Computed values

Ta3WMn2 (P4/mmm) by DFT (r2SCAN) => states at Fermi level with spin-orbit coupling 0.64 per eV per atom, cohesive energy with spin-orbit coupling 6.17 eV/atom